Simulation summary

TaN in P-62m / PBE (remark: doubtful: it includes the strain energy of another functional's geometry) / heat of formation: -1.17 eV atom⁻¹ [lab value: TaN (phase not stated): formation enthalpy -58.2 kcal/mol, or -1.26 eV/atom (298 K)]
rock-salt ZrN(110) surface, slab thickness = 9.7 Å / PBE / workfunction: 2.64 eV [lab value: ZrN (Fm-3m): work function 3.9 eV]